Computed values

crystal  symmetry  method  remark  mixing energy relative to FeSn2 and FePb2 in the I4/mcm structure [meV atom⁻¹]
orthorhombic Fe2SnPb3  Fmm2  r2SCAN  doubtful  17.34